Simulation summary

chalcopyrite AISe | SOGGA | formation enthalpy: -0.3 eV/atom [expt.: formation enthalpy = -241.8 kJ/mol]
sulvanite-type Cu3VTe4 (P-43m) | HSE06 | calculated band gap Eg: 1.2 eV
Br8HfTh (I-4m2) | PET-MAD-S 1.6 (machine-learned potential) | Hill-averaged shear modulus GH: 20.31 GPa | VRH Young's modulus: 51.02 GPa | stiffness matrix element C11: 105.3 GPa | stiffness matrix element C12: 15.26 GPa | stiffness matrix element C13: 16.15 GPa | stiffness matrix element C33: 39.39 GPa
Pb6SSe3Te2 (C2/m) | PET-OMAD-S (machine-learned potential) | minimum optical phonon frequency ω_min at the Γ point (imaginary modes negative): -25.60 cm-1
Na3S2Se2Ta (Fmm2) | PBEsol | polycrystalline transverse sound velocity: 1.460 km s⁻¹ | elastic Debye temperature θD: 169.2 K
BiO5V (C2/c), -0.75% biaxial strain in the (001) plane | PBEsol (remark: without LO-TO splitting) | top zone-centre optical mode: 883 cm-1
Ta3Ga (Pmmn) | HSE06 | calculated band gap Eg: 0.0 eV
CdGa4Bi4Te (R3m) | r2SCAN | mean atomic volume: 33 Å^3/atom